Calculated properties

Crystal, Space group, System, Method, Remark, Result
Al2PSbO8, #65, -, MACE-MPA-0 (machine-learned potential), -, bulk modulus B0 213 GPa
AlB2-type NbB2, P6/mmm, +1.6% biaxial strain in the (10-10) plane, DFT-PBEsol, -, V/N 9.3 Å3/atom
CuSnBi, #216, at 3 gigapascals, HISS, without LO-TO splitting, highest Γ-point phonon frequency 120 cm⁻¹
Ta2VCN2, Cm, on the lattice of Ta2NbCN2, DFT-PBEsol, doubtful, unscreened plasma energy averaged over polarisation directions 3.357 eV